Computed values

formula	method	result
Hg₀.₆₈₇₅Zn₀.₁₈₇₅Cd₀.₁₂₅Te/Hg₀.₃₇₅Cd₀.₆₂₅S₀.₂₅Te₀.₇₅ heterojunction on a (110) CdTe substrate	HSE06 + spin-orbit coupling	conduction band offset E_c(Hg₀.₃₇₅Cd₀.₆₂₅S₀.₂₅Te₀.₇₅) − E_c(Hg₀.₆₈₇₅Zn₀.₁₈₇₅Cd₀.₁₂₅Te) 0.0323 eV; valence band offset E_v(Hg₀.₆₈₇₅Zn₀.₁₈₇₅Cd₀.₁₂₅Te) − E_v(Hg₀.₃₇₅Cd₀.₆₂₅S₀.₂₅Te₀.₇₅) 0.214 eV; calculated band gap E_g of Hg₀.₆₈₇₅Zn₀.₁₈₇₅Cd₀.₁₂₅Te 0.132 eV; calculated band gap E_g of Hg₀.₃₇₅Cd₀.₆₂₅S₀.₂₅Te₀.₇₅ 0.378 eV
InAs/In₀.₂₅Al₀.₅₆₂₅Ga₀.₁₈₇₅As₀.₃₁₂₅Sb₀.₆₈₇₅ heterojunction on a (001) InP substrate	HSE06 + spin-orbit coupling	conduction band offset E_c(In₀.₂₅Al₀.₅₆₂₅Ga₀.₁₈₇₅As₀.₃₁₂₅Sb₀.₆₈₇₅) − E_c(InAs) 1.18 eV; valence band offset E_v(InAs) − E_v(In₀.₂₅Al₀.₅₆₂₅Ga₀.₁₈₇₅As₀.₃₁₂₅Sb₀.₆₈₇₅) -0.336 eV; calculated band gap E_g of InAs 0.319 eV; calculated band gap E_g of In₀.₂₅Al₀.₅₆₂₅Ga₀.₁₈₇₅As₀.₃₁₂₅Sb₀.₆₈₇₅ 1.17 eV
In₀.₁₂₅Ga₀.₈₇₅As₀.₁₂₅Sb₀.₈₇₅/In₀.₂₅Al₀.₇₅As₀.₃₇₅Sb₀.₆₂₅ heterojunction on a (001) GaSb substrate	HSE06 + spin-orbit coupling	conduction band offset E_c(In₀.₂₅Al₀.₇₅As₀.₃₇₅Sb₀.₆₂₅) − E_c(In₀.₁₂₅Ga₀.₈₇₅As₀.₁₂₅Sb₀.₈₇₅) 0.529 eV; valence band offset E_v(In₀.₁₂₅Ga₀.₈₇₅As₀.₁₂₅Sb₀.₈₇₅) − E_v(In₀.₂₅Al₀.₇₅As₀.₃₇₅Sb₀.₆₂₅) 0.465 eV; calculated band gap E_g of In₀.₁₂₅Ga₀.₈₇₅As₀.₁₂₅Sb₀.₈₇₅ 0.404 eV; calculated band gap E_g of In₀.₂₅Al₀.₇₅As₀.₃₇₅Sb₀.₆₂₅ 1.40 eV
ZnTe/MgSe heterojunction on a (001) Zn₀.₅₇₅Cd₀.₄₂₅Se substrate	HSE06 + spin-orbit coupling	conduction band offset E_c(MgSe) − E_c(ZnTe) -0.489 eV; valence band offset E_v(ZnTe) − E_v(MgSe) 2.00 eV; calculated band gap E_g of ZnTe 2.02 eV; calculated band gap E_g of MgSe 3.53 eV